Simulation summary

HfZr3Ni7Ge6 [R-3m]; SevenNet-l3i5 (machine-learned potential); mixing energy relative to Hf<sub>4</sub>Ni<sub>7</sub>Ge<sub>6</sub> and Zr<sub>4</sub>Ni<sub>7</sub>Ge<sub>6</sub> in the Im-3m structure -0.709 meV atom⁻¹
orthorhombic hafnium zirconium nickel germanide (Hf<sub>2</sub>Zr<sub>2</sub>Ni<sub>7</sub>Ge<sub>6</sub>) [Fmmm]; DFT (r2SCAN) (remark: doubtful: it includes the strain energy of another functional's geometry); mixing energy relative to Hf<sub>4</sub>Ni<sub>7</sub>Ge<sub>6</sub> and Zr<sub>4</sub>Ni<sub>7</sub>Ge<sub>6</sub> in the Im-3m structure -1.438 meV atom⁻¹